Calculated properties

r²SCAN gives Ga<sub>2</sub>Al<sub>3</sub>N<sub>5</sub> (Imm2, No. 44) (under 20 GPa pressure) a volume of 10 Å³/atom. r²SCAN gives LuScSi<sub>2</sub>O<sub>7</sub> (C2, No. 5) a density of 4.866 g/cm³, a mean distance to the nearest neighbour of 1.723 Å, a lattice constant a of 6.654 Å, a lattice constant b of 8.663 Å, a lattice constant c of 4.698 Å and a β of the conventional cell of 102.0 °. r²SCAN predicts that Eu<sub>2</sub>PdPtGe<sub>6</sub> (Amm2, No. 38) has a lowest optical phonon at the zone centre (negative if imaginary) of 69.20 cm⁻¹. HSE12s predicts that CaNiAgSi<sub>2</sub> (I-4m2, No. 119) has a bulk modulus of 97 GPa. PBEsol predicts that AuAlO<sub>2</sub> (Pna2<sub>1</sub>, No. 33) has a lowest optical phonon at the zone centre (negative if imaginary) of 23.25 cm⁻¹. r2SCAN+D3(BJ) gives ZnAsSe<sub>2</sub>S (P-1, No. 2) a density of 4.844 g/cm³, a mean distance to the nearest neighbour of 2.301 Å, a lattice constant a of 6.233 Å, a lattice constant b of 6.299 Å, a lattice constant c of 7.538 Å and a mean distance from the As site to its 4 nearest neighbours of 2.300 Å. TPSS gives Mg<sub>4</sub>TaNbN<sub>6</sub> (Cm, No. 8) a calculated band gap of 3.0 eV. LDA predicts that WCo<sub>2</sub> (Fd-3m, No. 227) (lattice parameters set to TaCo<sub>2</sub> values) has a calculated band gap of 0.0 eV. PET-OMat-S+D3(BJ) (machine-learned potential) gives CaAgSI (R-3m, No. 166) (remark: without LO-TO splitting) a highest zone-center phonon frequency of 282 cm-1. LDA predicts that ScTiRh<sub>4</sub>Ge<sub>4</sub> (Cmmm, No. 65) (remark: doubtful: it includes the strain energy of another functional's geometry) has a formation energy of -0.6 eV/atom. revTPSS predicts that Re<sub>4</sub>CoNiSn<sub>6</sub> (Immm, No. 71) (remark: doubtful: it includes the strain energy of another functional's geometry) has a formation energy of 0.1 eV/atom. PET-OMat-S (machine-learned potential) gives NbPtIn (F-43m, No. 216) a formation energy of -0.4 eV/atom. r2SCAN+rVV10 gives Mg2HgZnTe4 (Pmm2) a mean electron effective mass of 0.14 m_e. r2SCAN50 gives pseudowollastonite-type strontium metasilicate (biaxially strained by +1.6% in the (100) plane) a calculated band gap of 9.5 eV. PET-OMat-S (machine-learned potential) gives Mo3Si4 (I4/mmm) a volume of 14 Å³/atom. r²SCAN predicts that KBa<sub>2</sub>BiO<sub>5</sub> (Immm, No. 71) (biaxially strained by -3% in the (010) plane) has a lattice constant a of 4.152 Å, a lattice constant b of 6.648 Å, a lattice constant c of 11.85 Å, a density of 6.118 g/cm³, a mean distance to the nearest neighbour of 2.311 Å and a shortest distance from K to its first shell of neighbours of 3.188 Å.